| Crystal | Case | Theory | Remark | Result |
|---|---|---|---|---|
| clean TiN(100) surface | reaction [C7H8N]* + MoO2Cl2 → Cl* + [C7H8N]MoO2Cl at a full inhibitor layer of p-toluidine (bound by toluidine → C7H8N* + ½ H2; 5.6 per nm²), less one molecule per cell,, 1.78 nm² periodic slab, gas held at 10 Pa | transition-state theory on optB88-vdW//r²SCAN+rVV10 | not checked against measurements; from a constrained structure, not a true saddle; in the adsorbed product the ligand only bridges to the surface; the top may be a constrained point on the way into the layer; with estimated vibrations | log10 of the net rate per site in s⁻¹, ignoring competing reactions (250 °C) -15.9; log10 of the net rate per site in s⁻¹, ignoring competing reactions (400 °C) -12.7; log10 of the net rate per site in s⁻¹, ignoring competing reactions (550 °C) -10.7 |
| bare W(110) slab | reaction Si(OH)(OtBu)3 → Si(OH)(OtBu)2* + OtBu* (Si(OH)(OtBu)3 = tris(tert-butoxy)(hydroxy)silane) at a full inhibitor layer of butanethiol (bound by BuSH → C4H9S* + ½ H2; 6.1 per nm²), less one molecule per cell,, 1.48 nm² periodic slab, gas held at 10 Pa | transition-state theory on r²SCAN+rVV10 | not checked against measurements; a surface atom is drawn up, over an unknown barrier; from a constrained structure, not a true saddle; the final products' energy is unknown; the reference layer relaxed to a lower form; with estimated vibrations | log10 of the net rate per site in s⁻¹, ignoring competing reactions (150 °C) -81.6; log10 of the net rate per site in s⁻¹, ignoring competing reactions (250 °C) -66.8; log10 of the net rate per site in s⁻¹, ignoring competing reactions (350 °C) -56.8 |
| bare Mo(110) | reaction C2H5* → C2H4 + H* at a full inhibitor layer of iodoethane (bound by EtI → C2H5* + I*; 2.6 per nm²), 1.54 nm² cell | transition-state theory on r²SCAN+rVV10 | this method missed its lab check on layers' densities and losses; the loss may only thin the layer | log10 of the net rate per site in s⁻¹, ignoring competing reactions (150 °C) 3.1; log10 of the net rate per site in s⁻¹, ignoring competing reactions (250 °C) 5.8; log10 of the net rate per site in s⁻¹, ignoring competing reactions (350 °C) 7.6; log10 of the net rate per site in s⁻¹, ignoring competing reactions (450 °C) 8.9 |
| amorphous HfO2 with 6.7×10¹⁴ OH/cm² | reaction O-H* + HfCl4 → O-HfCl3* + HCl at a full inhibitor layer of pinacolborane (bound by HBpin + H* → BC6H12O2* + H2; 3.3 per nm²), 1.19 nm² periodic slab, gas held at 10 Pa | transition-state theory on rev-vdW-DF2//r²SCAN+rVV10 | not checked against measurements; from a constrained structure, not a true saddle; includes a rearrangement of the surface; one patch of a glass that a learned potential made; other bonds change too; the separated products may be too high; the true top may be higher; with estimated vibrations | log10 of the net rate per site in s⁻¹, ignoring competing reactions (150 °C) -22.4; log10 of the net rate per site in s⁻¹, ignoring competing reactions (250 °C) -18.4; log10 of the net rate per site in s⁻¹, ignoring competing reactions (350 °C) -15.6 |
| amorphous SiO2 with 4.1×10¹⁴ OH/cm² | reaction O-H* + Ir(MeCp)(chd) → O-Ir(chd)* + MeCpH (Ir(MeCp)(chd) = (1,3-cyclohexadiene)(methylcyclopentadienyl)iridium), 1.45 nm² periodic slab, gas held at 10 Pa | transition-state theory on optB88-vdW//r²SCAN+rVV10 | r2SCAN+rVV10 missed its lab check on sticking probabilities; a lower path may exist; one patch of a glass that a learned potential made; the slab has a lower form | log10 of the net rate per site in s⁻¹, ignoring competing reactions (150 °C) -5.2; log10 of the net rate per site in s⁻¹, ignoring competing reactions (250 °C) -4.1; log10 of the net rate per site in s⁻¹, ignoring competing reactions (350 °C) -3.6; log10 of the net rate per site in s⁻¹, ignoring competing reactions (450 °C) -3.2 |
| amorphous Al2O3 with 7.2 OH per nm² | reaction GeCl4 → GeCl3* + Cl* (with one of the surface's OH pulled off it and onto the Ge, so that the unit has no bond to the surface), 1.11 nm² cell, gas at 10 Pa | transition-state theory on HSE06-D3(BJ)//r²SCAN+rVV10 | r2SCAN+rVV10 missed its lab check on sticking probabilities; a lower path may exist; a product has no bond to the surface, and might desorb; includes a surface proton's move; one patch of a glass that a learned potential made; the product can fall back, so it assumes a further step that takes 1 s; the saddle may be that of another motion; the slab has a lower form; with estimated vibrations | log10 of the net rate per site in s⁻¹, ignoring competing reactions (150 °C) -0.2; log10 of the net rate per site in s⁻¹, ignoring competing reactions (250 °C) -2.4; log10 of the net rate per site in s⁻¹, ignoring competing reactions (350 °C) -4.2; log10 of the net rate per site in s⁻¹, ignoring competing reactions (450 °C) -5.5 |
| bare Ru(10-10) slab | reaction HfCl4 → HfCl3* + Cl* at a full inhibitor layer of (dimethylamino)trimethylsilane (bound by SiMe3(NMe2) → SiC5H14N* + ½ H2; 2.2 per nm²), less one molecule per cell,, 0.92 nm² periodic slab, gas held at 10 Pa | transition-state theory on rev-vdW-DF2//r²SCAN+rVV10 | not checked against measurements; its electronic state is in doubt; r2SCAN+rVV10's magnetism here may be an artefact; the product can fall back, so it assumes a further step that takes 1 s; with estimated vibrations | log10 of the net rate per site in s⁻¹, ignoring competing reactions (150 °C) 0.7; log10 of the net rate per site in s⁻¹, ignoring competing reactions (250 °C) 0.7; log10 of the net rate per site in s⁻¹, ignoring competing reactions (350 °C) 0.7 |
| amorphous TiO2 with 4.1 OH per nm², carrying the product of O-H* + Mo(MeCp)(CO)2(NO) → O-Mo(CO)2(NO)* + MeCpH | reaction Mo(CO)2(NO)* + H2 → MoH(CO)2(NO)* + H* (with that H on an atom that held the fragment), 1.46 nm² cell, gas at 10 Pa | transition-state theory on optB88-vdW//r²SCAN+rVV10 | not checked against measurements; one patch of a glass that a learned potential made; the product can fall back, so it assumes a further step that takes 1 s; with estimated vibrations | log10 of the net rate per site in s⁻¹, ignoring competing reactions (150 °C) -9.8; log10 of the net rate per site in s⁻¹, ignoring competing reactions (250 °C) -9.9; log10 of the net rate per site in s⁻¹, ignoring competing reactions (350 °C) -10.0; log10 of the net rate per site in s⁻¹, ignoring competing reactions (450 °C) -10.1 |
| Si(100)-(2×1):H with one H per dimer atom | reaction C4H10O3P* + H2 → BuPO3H2 + H* at a full inhibitor layer of butylphosphonic acid (bound by BuPO3H2 + H* → PC4H10O3* + H2; 5.1 per nm²), 1.18 nm² periodic slab, gas held at 10 Pa | transition-state theory on ωB97M-V//r²SCAN+rVV10 | r2SCAN+rVV10 missed its lab check on layers' densities and losses; an upper limit; from a constrained structure, not a true saddle; with estimated vibrations | log10 of the net rate per site in s⁻¹, ignoring competing reactions (150 °C) -30.0; log10 of the net rate per site in s⁻¹, ignoring competing reactions (250 °C) -23.6; log10 of the net rate per site in s⁻¹, ignoring competing reactions (350 °C) -19.1; log10 of the net rate per site in s⁻¹, ignoring competing reactions (450 °C) -15.9 |
| a-MoO3 surface (4.1 OH nm⁻²) representing the native oxide of molybdenum | reaction Ru(EtCp)2 → C14H17Ru* + H* (by C-H scission; Ru(EtCp)2 = bis(ethylcyclopentadienyl)ruthenium) at a full inhibitor layer of acetic acid (bound by AcOH + OH* → C2H3O2* + H2O; 4.1 per nm²), 1.46 nm² periodic slab, gas held at 10 Pa | transition-state theory on r²SCAN+rVV10 | not checked against measurements; a structure isn't fully relaxed; its electronic state is in doubt; one patch of a glass that a learned potential made; other bonds change too; the product can fall back, so it assumes a further step that takes 1 s; the reference layer relaxed to a lower form; with estimated vibrations | log10 of the net rate per site in s⁻¹, ignoring competing reactions (150 °C) -8.5 |
| bare Cu(111) slab | reaction Al(iBu)3 → Al(iBu)2* + iBu* (Al(iBu)3 = triisobutylaluminium) at a full inhibitor layer of aniline (bound by aniline → C6H6N* + ½ H2; 5.4 per nm²), less one molecule per cell,, 1.48 nm² periodic slab, gas held at 10 Pa | transition-state theory on optB88-vdW//r²SCAN+rVV10 | not checked against measurements; a surface atom is drawn up, over an unknown barrier; from a constrained structure, not a true saddle; the final products' energy is unknown; with estimated vibrations | log10 of the net rate per site in s⁻¹, ignoring competing reactions (150 °C) -17.2; log10 of the net rate per site in s⁻¹, ignoring competing reactions (250 °C) -14.4; log10 of the net rate per site in s⁻¹, ignoring competing reactions (350 °C) -12.4 |
| wz-CoO(0001) with 5.7 bridging OH nm⁻², as a model of the native oxide on cobalt | reaction [C2H5O]* + Hf(NMe2)4 → NMe2* + [C2H5O]Hf(NMe2)3 (Hf(NMe2)4 = tetrakis(dimethylamido)hafnium) at a full inhibitor layer of ethanol (bound by EtOH + OH* → C2H5O* + H2O; 5.7 per nm²), less one molecule per cell,, 1.40 nm² periodic slab, gas held at 10 Pa | transition-state theory on r²SCAN+rVV10 | not checked against measurements; from a constrained structure, not a true saddle; in the adsorbed product the ligand only bridges to the surface; other bonds change too; with estimated vibrations | log10 of the net rate per site in s⁻¹, ignoring competing reactions (150 °C) -7.8; log10 of the net rate per site in s⁻¹, ignoring competing reactions (250 °C) -7.4; log10 of the net rate per site in s⁻¹, ignoring competing reactions (350 °C) -7.0 |
| amorphous Si3N4 with 4.3 F and 4.3 NH per nm² | reaction N-H* + Ru(PhEt)(Et-chd) → N-Ru(PhEt)(Et-chd·H)* (Ru(PhEt)(Et-chd) = (1-ethyl-1,4-cyclohexadiene)(ethylbenzene)ruthenium), 1.16 nm² cell, gas at 10 Pa | transition-state theory on optB88-vdW//r²SCAN+rVV10 | r2SCAN+rVV10 missed its lab check on sticking probabilities; a lower path may exist; crowded by its periodic images; its edge-sharing tetrahedra may be unusually reactive; one patch of a glass that a learned potential made; the path runs on past a lower product; the product can fall back, so it assumes a further step that takes 1 s; the saddle may be that of another motion; the slab has a lower form; with estimated vibrations | log10 of the net rate per site in s⁻¹, ignoring competing reactions (150 °C) -16.3; log10 of the net rate per site in s⁻¹, ignoring competing reactions (250 °C) -16.2; log10 of the net rate per site in s⁻¹, ignoring competing reactions (350 °C) -16.1; log10 of the net rate per site in s⁻¹, ignoring competing reactions (450 °C) -16.1 |
| distorted cubic TaN(100), bare | reaction Ru(EtCp)(dmpd) → C14H19Ru* + H* (by C-H scission, on the surface's metal atoms; Ru(EtCp)(dmpd) = (2,4-dimethylpentadienyl)(ethylcyclopentadienyl)ruthenium), 1.54 nm² periodic slab, gas held at 10 Pa | transition-state theory on rev-vdW-DF2//r²SCAN+rVV10 | this method missed its lab check on sticking probabilities; a higher saddle may lie on the way; a structure isn't fully relaxed; assumes that the H is carried off; crowded by its periodic images; its electronic state is in doubt; other bonds change too; the adsorbed molecule has a nearly broken bond; the ideal slab's distortion is peculiar to this cell | log10 of the net rate per site in s⁻¹, ignoring competing reactions (150 °C) -3.5; log10 of the net rate per site in s⁻¹, ignoring competing reactions (250 °C) -0.1; log10 of the net rate per site in s⁻¹, ignoring competing reactions (350 °C) 2.3; log10 of the net rate per site in s⁻¹, ignoring competing reactions (450 °C) 3.7 |